monoclinic ZrHf2N in C2
functional: r2SCAN
mean distance from Hf to its 2 nearest neighbours: 2.237 Å
mean distance from Zr to its 2 nearest neighbours: 2.263 Å